Calculated properties

AlCo in Pm-3m, interstitial phosphorus (P_{i}), most stable site, P taken from P2 gas by r2SCAN+rVV10 on rescaled r2SCAN geometries (remark: not checked against measurements; run without spin, though r2SCAN would give the crystal moments; the small cell strains the interstitial, raising its energy) => solution energy without ZPE correction 5.25 eV, impurity solution energy after r2SCAN zero-point correction 5.31 eV
amorphous indium gallium zinc oxide with an atomic ratio of In:Ga:Zn = 3:2:1, In atom (with a share of the trapped electrons; neighbours O at 2.09, 2.10, 2.22 and 2.22 Å; nearest metal Ga at 2.70 Å; 3.15 Å from the defect) at interstitial H (charge -1; as a hydroxyl; nearest metals Ga at 2.3 Å, In at 2.3 Å, In at 2.6 Å, In at 2.9 Å and Ga at 2.9 Å) by HSE06 on r2SCAN geometries (remark: such values missed their lab check, which had only other elements; a learned potential made the glass; it may ionize in a larger cell; metals trap two of the electrons, and in HSE06 such forms are almost never as stable as charge +1) => ¹¹⁵In quadrupolar coupling constant C_Q 259 MHz, electric field gradient asymmetry parameter 0.41
Ge, manganese on a lattice site (MnGe), at the measured lattice, charge -1, spin 2, about Cs symmetry, nucleus: Ge with 3 Ge at 2.42 to 2.46 Å and 1 Mn at 2.46 Å, 2.46 Å from the atom with the most spin, mean of 2 alike by DD-PBE0 on HSE06 geometries => Voronoi spin population of the atom -0.014 electrons
hydroxylated bixbyite In2O3(111) (3.4 bridging OH nm⁻²), reaction O-H* + InMe2(dmp) → O-InMe2* + NMe2Pr (first ligand exchange; dmp = 3-dimethylaminopropyl), 1.78 nm² cell by r2SCAN+rVV10 => net charge of the reacting H atom from Bader analysis of the transition state 0.41 e, net charge of the reacting In atom from Bader analysis of the transition state 1.49 e, net charge of the reacting C atom from Bader analysis of the transition state -0.31 e, net charge of the reacting N atom from Bader analysis of the transition state -1.05 e
NSc in Fm-3m, in tension along [111], other stresses relaxed by HSE06 on r2SCAN geometries (remark: the same calculation in r2SCAN missed its lab check; in r2SCAN an instability sets in before the peak) => ideal strength in tension, estimated at the strain where the r2SCAN stress peaks 98.8 GPa
Cu in Fm-3m, free-standing 1.07 nm thick (100) film, 6 atomic layers, with 7.8 N atoms/nm² adsorbed in an ordered layer on the top face by RPBE on rescaled r2SCAN geometries (remark: this method missed its lab check on elements' work functions) => (Φ_top + Φ_bottom)/2 4.46 eV
the reaction Ir(EtCp)(cod)* → Ir(cyclo[C(CHCH3)CHCHCHCH])(cod)* + H* on Ir(211) precovered with 7.7 NH per nm², 1.82 nm² cell, cod: 1,5-cyclooctadiene by harmonic transition-state theory on RPBE//rev-vdW-DF2 (remark: an adsorbed state may be short-lived; may be too fast, as any rise to the separated fragments isn't counted; the reactant is unbound in this method, so this means little) => log10 of the forward rate constant in s⁻¹ at 200 °C -2.3, log10 of the forward rate constant in s⁻¹ at 300 °C 0.4, log10 of the forward rate constant in s⁻¹ at 400 °C 2.3
bixbyite O3Y2, zirconium–hydrogen defect pair (Zr_{Y}–H_{i}), charge 0, C1 symmetry, local vibrational mode: the 2nd highest of 3 by HSE06 at r2SCAN's lattice => harmonic wavenumber ν̃ 1109 cm^-1
2H-S2W in P63/mmc, carbon at the sulfur position (CS), 2H polytype, at the measured lattice, charge -1, C3v symmetry by RPBE => mean C–W distance (defect C to 3 W neighbours) 2.051 angstrom
otherwise Cl-passivated Si(001)-(2 × 1) surface, reaction C2H2(g) → C2H2* (addition to dangling bonds; one C atom bonds to each site) at the two atoms of one dimer (bare Si and bare Si), 2.36 nm² cell by r2SCAN+rVV10 (remark: this method missed its lab check on barriers) => activation energy from the adsorbed state 0.03 eV, ΔE_TS (vs. separated reactants) -0.78 eV, reverse activation energy 2.52 eV
one Fe adatom at the triangular-microfaceted B step of the Ru(0001) surface by transition-state theory on PBEsol (remark: the same calculation in r2SCAN+rVV10 missed its lab check on barriers; the prefactor is assumed, and may be tenfold off) => exchange rate per path for step descent at 25 °C 0.040 s⁻¹, exchange rate per path for step descent at 100 °C 25 s⁻¹, exchange rate per path for step descent at 250 °C 37000 s⁻¹, exchange rate per path for step descent at 400 °C 2.2e+06 s⁻¹
HfO4Si in I41/amd, titanium–vacancy defect pair (TiHf–VSi), charge -3, spin 1/2, about Cs symmetry, nucleus: O with 1 Si at 1.62 Å and 2 Hf at 2.26 to 2.27 Å, 2.21 Å from the atom with the most spin by DD-PBE0 on HSE06 geometries => ¹⁷O A_iso -83.8 MHz, ¹⁷O dipolar hyperfine coupling T (A∥ = a_iso + 2T) -13.7 MHz, ¹⁷O quadrupole coupling constant -3.90 MHz, Voronoi spin population of the atom 0.082 electrons
β-Ga2O3, chlorine–magnesium defect pair (ClO–MgGa), charge +1, spin 1/2, on the O site with 3 Ga at a mean 1.91 Å and the Ga site with 6 O at a mean 2.00 Å, about C1 symmetry, nucleus: O with 2 Ga at 1.92 to 2.09 Å and 1 Mg at 2.17 Å, with the most spin by r2SCAN on HSE06 geometries (remark: in a test radical the isotropic part was over 25% off the all-electron value) => ¹⁷O A_iso -89.9 MHz, ¹⁷O dipolar hyperfine coupling T (A∥ = a_iso + 2T) -109 MHz
HfO2 in Pca21, aluminum–nitrogen defect pair (AlHf–NO), charge +1, at a 3-fold site of O, C1 symmetry, atom: the defect's Al, with 4 O and 1 N as neighbours by r²SCAN => Einstein wavenumber ν̃_E in the stiffest direction with the remaining atoms held fixed 533 cm^-1, Einstein wavenumber along the intermediate principal axis (all other atoms fixed) 419 cm^-1, lowest vibrational wavenumber from the single-atom partial Hessian (all other atoms frozen) 303 cm^-1
the gas-phase dissociative ionization e⁻ + PH2(NiPr2) → PH2 + NiPr2⁺ (rearranged) + 2 e⁻ by PBE0-D3(BJ)//ωB97X-D3(BJ) (remark: not checked against measurements) => thermodynamic threshold (T = 0 K) 7.26 eV
gas-phase formation of Pt(CH3)2(CO)2 and Al(CH3)2Cl from Pt(CH3)Cl(CO)2 and Al(CH3)3 via ligand exchange by r2SCAN-D4//ωB97X-D3(BJ) (remark: not checked against measurements) => 298 K reaction enthalpy -73.0 kJ/mol
gas-phase dissociation MnCp2 → MnCp + Cp by CCSD(T)//ωB97X-D3(BJ) (remark: not checked against measurements; some of this molecule's thresholds have a large triples correction; a ground state's spin is unsure) => bond dissociation energy at 0 K 3.03 eV
4H-CSi in P63mc, boron–sulfur defect pair (BSi–SC), 4H polytype, charge 0, spin 1/2, on the hexagonal site of C and the hexagonal site of Si, about Cs symmetry, nucleus: Si with 4 C at 1.88 to 1.89 Å, 3.1 Å from the atom with the most spin, mean of 2 alike by DD-PBE0 on HSE06 geometries (remark: the cell is far too small for this state; sensitive to the k-mesh) => Voronoi spin population of the atom 0.017 electrons
In(OH)2(H2O)-OZn(OH)(H2O)2 cluster (model of an In-, Ga-, Zn- or Sn-based oxide such as IGZO or ITO) undergoing In-O bond cleavage by HF2⁻ in aqueous solution, 3 further explicit waters, etchant at 1 mol/L, an alternative to the lowest path found, a path on which the metal first binds the new group by r2SCAN-D4/SMD//B3LYP-D4 (remark: this method missed its lab check; the metal has fewer neighbors than in many solids, so may react far more easily than its film; the metal may hold too few waters; ωB97M-V's barriers on metals are below measured ones; forms with a further bridge, which can be much lower, were left out) => effective activation Gibbs energy at 25 °C (maximum rise above the lowest preceding minimum, reactants included) 30.8 kJ/mol
amorphous indium-zinc oxide (1:3 In:Zn), Zn atom (bonded to 4 O; 2.44 Å from the defect) at interstitial H (charge +1; as a hydroxyl; nearest metals Zn at 2.4 Å, Zn at 2.4 Å, Zn at 2.6 Å, In at 2.6 Å and In at 2.9 Å) by HSE06 on r2SCAN geometries (remark: such values missed their lab check; a learned potential made the glass) => electric quadrupole interaction constant C_Q(⁶⁷Zn) 20.0 MHz
first intermediate in the aqueous cleavage of the Si-O bond of SiF3-OHf(OH)3 (a cluster model of a silicate of Hf) by HF with H3O⁺, 3 further explicit waters, etchant at 1 mol/L, its parts already together, associative path; at this point: adduct by ωB97M-V/SMD//B3LYP-D4 => Wiberg bond index of the Si–O bond to the leaving group 0.74, IAO net charge q(Si) of the central atom 2.04 e, IAO atomic charge on the departing O atom -0.91 e
β-Si3N4(0001) slab terminated by 6.0 OH and 6.0 NH per square nanometer of surface, surface O atom (bonded to H and Si, and to In of the adsorbate; donating an H bond to N; level with the adsorbate-free surface's top heavy atom) beside intact adsorbed InMe3, coverage 0.67 per nm² by r2SCAN ΔSCF on r2SCAN+rVV10 geometries (remark: its lab check passed, but had no case like this; the surface is metastable, as it has a lower form) => O 1s core ionization energy (relative to the vacuum level of the surface with no adsorbate, calibrated using one experimental peak) 538.06 eV
hydrogenated a-C containing 36 atom % H (C96H54 supercell), reaction C-C + HBr → C-Br + H-C of one molecule with one C-C bond, at one 1.58 Å bond picked as typical, with the attacked C bonded to 2 H and 2 C, and the leaving C to 1 H and 3 C at angles of 101°, 106° and 113° to the bond by r2SCAN+rVV10 (remark: the glass is a bond-switching model) => calculated E_LUMO − E_HOMO at Γ for the starting cell without the molecule 2.74 eV, calculated Γ-point electronic gap of the cell in the initial state (molecule in place, not yet reacted) 2.74 eV, calculated zone-center band gap of the reacted supercell 2.59 eV
fluorinated wurtzite ZnO(10-10), with 11.9 F per nm², etch step *ZnF2 + HCl(g) → *ZnF2-Cl + H (on 1 O), where Cl is shared with Zn (HCl splitting its H-Cl bond), 1.34 nm² cell by r2SCAN+rVV10 (remark: not checked against measurements; no saddle was found; the barrier from the intact adsorbed state is unknown; the surface is metastable, as it has a lower form) => energy barrier measured from the path's initial state 0.00 eV
amorphous indium-gallium oxide (3:1 In:Ga), In atom (bonded to 6 O at 2.08 to 2.25 Å), defect-free, quenched sample 7 by r2SCAN with semicore states (remark: such values missed their lab check, which had only other elements; a learned potential made the glass) => ¹¹⁵In quadrupolar coupling constant C_Q 166 MHz
bilayer of H-MoSeTe (Te-Mo-Se from the bottom) on H-MoSeTe (Se-Mo-Te from the bottom) in AbA BcB stacking, sites lettered from the bottom, anions in capitals by r2SCAN+rVV10 (remark: not checked against measurements) => interlayer electron transfer (bottom to top) 0.79 ×10¹² cm⁻²
amorphous Al2O3 on amorphous InGaZn4O7, In atom (bonded to 6 O at 2.15 to 2.41 Å; bonded to the added O; 0.6 Å into the amorphous InGaZn4O7 from the interface) at interstitial O (charge 0; 2.5 Å into the amorphous InGaZn4O7 from the interface) in a stack by HSE06 ΔSCF (remark: atoms' shifts narrowly missed their lab check; one small model of the interface; includes a wider rearrangement of the stack; atoms move off their sites) => In 3d core-level shift relative to the same atom in the defect-free structure -0.09 eV
excess sulfur atom in a-Ti35Al15N50, in one cell, at the most stable site, with nearby atoms Ti 2.32, Ti 2.43, Ti 2.52, Ti 2.55 Å away, without zero-point energy by RPBE on rescaled r2SCAN geometries (remark: not checked against measurements; the glass itself settled at a site, which makes this unsure; a site's energy may be too low, if the glass itself settled; a most stable site has a host atom moved to another place, and a lower one may have been missed; a learned potential made the glass) => energy change per atom on dissolving from triplet S2 gas into the most stable site -2.46 eV
amorphous In-Ga-Zn oxide (In:Ga:Zn = 1:4:1), Ga atom (bonded to 4 O; 3.56 Å from the defect) at an O vacancy with one H 2.5 Å away (charge +1; as H on metal; the missing O was bonded to 3 Ga; the metals nearest to the vacant site are Ga at 1.8 Å, Ga at 2.2 Å, Ga at 2.3 Å, Zn at 2.8 Å and Ga at 3.1 Å) by LAK on r2SCAN geometries (remark: such values missed their lab check; a learned potential made the glass; the sign means little, as η is near 1) => ⁷¹Ga quadrupolar coupling constant C_Q -14.3 MHz
orthorhombic Hf0.5Zr0.5O2 between TiN(111) electrodes, Ti atom (bonded to 1 H at 1.79 Å, 3 N at 2.06 to 2.12 Å and 1 O at 2.54 Å; bonded to the added H; in the electrode's outer plane that the polarization points away from) at interstitial H (1.8 Å into the orthorhombic Hf0.5Zr0.5O2 from the electrode's outer plane that the polarization points away from) in a stack by LAK ΔSCF on r2SCAN geometries (remark: atoms' shifts narrowly missed their lab check; one small model of the interface; the stack's own moments are left out) => Ti 2p core-level shift relative to the same atom in the defect-free structure 0.18 eV
clean rhodium (111) surface, reaction Pt(MeCp)Me3 → Pt(MeCp)Me2* + Me* (dissociative adsorption), 0.99 nm² cell by rev-vdW-DF2//r2SCAN+rVV10 (remark: not checked against measurements; its electronic state is in doubt; r2SCAN+rVV10's magnetism here may be an artefact) => E_ads of the unreacted molecule (negative = bound) -0.89 eV, energy change on going from the separated reactants to the product -0.49 eV
an O vacancy with added F near the interface of SiO2 on Si0.75Ge0.25(110) strained to Si, 0.3 Å into the amorphous SiO2 from interface 1 by HISS (remark: one site in one model; not checked against measurements) => passivation reaction energy relative to F2 molecules, with the Fermi level at Si0.75Ge0.25 midgap (negative if exothermic) -3.60 eV, passivation energy ΔE_pass with HF as precursor and 1/2 H2 as by-product (negative = exothermic), E_F at midgap of Si0.75Ge0.25 -0.56 eV